Calculated properties

With r²SCAN, we obtain for interstitial Au in HfO2 in P42/nmc (remark: this charge state isn't settled) a distance between Au and its nearest neighbor O in the +4 charge state of 1.98 Å, a distance between Au and its nearest neighbor O in the +3 charge state of 1.97 Å, a distance between Au and its nearest neighbor O in the +1 charge state of 2.27 Å, a distance between Au and its nearest neighbor O in the 0 charge state of 2.28 Å, a distance between Au and its nearest neighbor O in the -1 charge state of 2.51 Å and a distance between Au and its nearest neighbor O in the -2 charge state of 2.46 Å.